First-principles data

| compound | system | theory | remark | result |
|---|---|---|---|---|
| low-density amorphous structure of InGaZnO4 at 4.75 grams per cubic centimetre | Zn atom (bonded to 5 O; 3.71 Å from the defect) at an O vacancy (charge 0; the missing O was bonded to 1 In and 2 Ga; nearest metals In at 1.6 Å, Ga at 1.6 Å, Ga at 2.5 Å, Ga at 3.3 Å and Ga at 3.6 Å) | LAK on r²SCAN geometries | such values missed their lab check; a learned potential made the glass; includes a lasting rearrangement of the glass | ⁶⁷Zn C_Q 25.5 MHz |
| amorphous In-Ga-Zn oxide (In:Ga:Zn = 1:3:6) | Zn atom (bonded to 4 O at 1.93 to 1.99 Å), defect-free, quenched sample 2 | r2SCAN meta-GGA | such values missed their lab check; a learned potential made the glass | ⁶⁷Zn C_Q 17.1 MHz; electric field gradient asymmetry parameter 0.25 |
| In-Ga-Zn oxide (amorphous, 2:1:1 metal atomic ratio) | Zn atom (bonded to 4 O; 3.66 Å from the defect) at an O vacancy holding two H (charge +2; as one H on metal and a hydroxyl; the missing O was bonded to 2 Ga and 1 Zn; nearest metals Ga at 1.8 Å, Ga at 1.9 Å, Zn at 2.1 Å, Ga at 2.5 Å and Ga at 3.7 Å) | r2SCAN meta-GGA | such values missed their lab check; a learned potential made the glass | ⁶⁷Zn C_Q 29.7 MHz; electric field gradient asymmetry parameter 0.16 |
| In-Ga-Zn oxide (amorphous, 1:3:2 metal atomic ratio) | Zn atom (bonded to 4 O; 3.75 Å from the defect) at an O vacancy (charge +2; the missing O was bonded to 3 Ga; nearest metals Ga at 2.3 Å, Ga at 2.6 Å, Ga at 2.8 Å, Ga at 2.8 Å and Zn at 2.9 Å) | HSE06 on r²SCAN geometries | such values missed their lab check; a learned potential made the glass | ⁶⁷Zn C_Q 17.1 MHz |
| amorphous In-Ga-Zn oxide (In:Ga:Zn = 5:1:6) | Zn atom (bonded to 4 O; 3.43 Å from the defect) at interstitial H (charge +1; as a hydroxyl; nearest metals Zn at 2.6 Å, In at 2.7 Å, In at 2.7 Å, In at 2.9 Å and Zn at 2.9 Å) | LAK on r²SCAN geometries | such values missed their lab check; a learned potential made the glass | ⁶⁷Zn C_Q 7.2 MHz |
| In-Ga-Zn oxide (amorphous, 1:1:4 metal atomic ratio) | Zn atom (bonded to 4 O; to 5 O without the defect; 3.89 Å from the defect) at an O vacancy holding two H (charge 0; as two H on metals; the missing O was bonded to 1 In and 3 Zn; nearest metals Zn at 1.9 Å, Zn at 2.1 Å, Zn at 2.3 Å, In at 2.6 Å and Zn at 3.1 Å) | HSE06 on r²SCAN geometries | such values missed their lab check; a learned potential made the glass | ⁶⁷Zn C_Q -14.0 MHz |
| In-Ga-Zn oxide (amorphous, 1:2:1 metal atomic ratio) | Zn atom (bonded to 4 O; to 5 O without the defect; 2.60 Å from the defect) at interstitial H (charge -1; as a hydroxyl; nearest metals Ga at 2.3 Å, In at 2.4 Å, Ga at 2.6 Å, Zn at 2.6 Å and In at 2.6 Å) | r2SCAN meta-GGA | such values missed their lab check; a learned potential made the glass; metals trap two of the electrons, and in HSE06 such forms are almost never as stable as charge +1; includes a lasting rearrangement of the glass | ⁶⁷Zn C_Q 29.9 MHz; electric field gradient asymmetry parameter 0.28 |
| amorphous In-Zn-O with In:Zn = 1:3 | Zn atom (bonded to 5 O; 3.64 Å from the defect) at an O vacancy holding one H (charge +1; as H on metal; the missing O was bonded to 1 In and 3 Zn; nearest metals Zn at 1.9 Å, Zn at 2.0 Å, In at 2.3 Å, Zn at 2.4 Å and Zn at 3.1 Å) | r2SCAN meta-GGA | such values missed their lab check; a learned potential made the glass | ⁶⁷Zn C_Q 17.2 MHz; electric field gradient asymmetry parameter 0.61 |